crystal; space group; system; functional; PL band width W(300 K) for electron capture by the 0 state [eV]
stillwellite-type LaSiBO5; P3_1, #144; substitutional N impurity at the O site (N_O), site 3a: 0.33 0.14 0.31; r2SCAN with HSE06 band edges; 0.78